Computed values

Crystal, Space group, Theory, Volume [Å³/atom]
Ru3Nb2TaGeSi2, "Amm2, orthorhombic", r²SCAN, 14.9
MnNiN2, I-42d, PBEsol, 9.5